Within r2SCAN + defect scattering theory, nickel disilicide (NiSi2) (Fm-3m, #225) (remark: not checked against measurements; the real crystal may never be dilute in its defects) is found to have a Δρ0 per at.% excess Si, Ni-vacancy-compensated, dilute limit of 26.5 μΩ-cm.

Within r2SCAN + defect scattering theory, ditantalum silicide (Ta2Si) (I4/mcm, #140) (remark: not checked against measurements; this defect holds the excess only above a site fraction of about 5e-21 at 400 °C; spin-orbit coupling would change it) is found to have a ρ0 per at.% excess Si (dilute limit, Si_Ta antisites) of 32.9 μΩ-cm.

LuSi (Cmcm) was studied in PBEsol + defect scattering theory (remark: not checked against measurements; this defect holds the excess only below a site fraction of about 2e-15 at 400 °C), where its Δρ0 per at.% excess Si, Lu-vacancy-compensated, dilute limit equals 83.8 μΩ-cm.

palladium monosilicide (PdSi) (Pnma, #62) was studied in RPBE + defect scattering theory (remark: not checked against measurements; this defect holds the excess only above a site fraction of about 5e-03 at 400 °C), where its ρ0 per at.% excess Si (dilute limit, Si_Pd antisites) equals 33.8 μΩ-cm.

lanthanum disilicide (LaSi2) (I41/amd, #141) was studied in PBEsol + defect scattering theory (remark: not checked against measurements; this defect holds the excess only above a site fraction of about 8e-04 at 400 °C), where its residual resistivity per at.% excess Si (dilute limit, off-center Si on the La site as the compensating defect) equals 13.5 μΩ-cm.

Within RPBE + defect scattering theory, nickel monosilicide (NiSi) (Pnma, #62) (remark: not checked against measurements; this defect holds the excess only below a site fraction of about 5e-03 at 400 °C) is found to have a Δρ0 per at.% excess Si, Ni-vacancy-compensated, dilute limit of 21.6 μΩ-cm.

Within RPBE + defect scattering theory, calcium monosilicide (CaSi) (Cmcm, #63) (remark: not checked against measurements; this defect holds the excess only above a site fraction of about 2e-04 at 400 °C) is found to have a residual resistivity per at.% excess Si (dilute limit, off-center Si on the Ca site as the compensating defect) of 48.9 μΩ-cm.

Within RPBE + defect scattering theory, titanium monosilicide (TiSi) (Pnma, #62) (remark: not checked against measurements; this defect holds the excess only above a site fraction of about 2e-07 at 400 °C; only the initial slope, as a whole at.% may add far less) is found to have a ρ0 per at.% excess Si (dilute limit, Si_Ti antisites) of 79.8 μΩ-cm.

pentamolybdenum trisilicide (Mo5Si3) (I4/mcm, #140) was studied in r2SCAN + defect scattering theory (remark: not checked against measurements; this defect holds the excess only below a site fraction of about 9e-07 at 400 °C), where its residual resistivity per at.% of excess Si, dilute limit, with Mo vacancies on the 4b Mo site equals 113 μΩ-cm.

zirconium disilicide (ZrSi2) (Cmcm, #63) was studied in r2SCAN + defect scattering theory (remark: not checked against measurements), where its Δρ0 per at.% excess Si, Zr-vacancy-compensated, dilute limit equals 67.0 μΩ-cm.